Calculated properties

SevenNet-0+D3(BJ) (machine-learned potential) predicts that ordered Mg0.5Cd0.5SnO3 (R3) has an E_form of -1.9 eV/atom.
PBEsol gives In3P2Sb (Imm2) an E_form of -0.2 eV/atom.
r²SCAN gives TaW3Se8 (Pmm2) (remark: doubtful: it includes the strain energy of another functional's geometry) an E_form of -0.7 eV/atom.
rVV10 gives B2NP (R3m) (remark: doubtful: it includes the strain energy of another functional's geometry) an E_form of -0.3 eV/atom.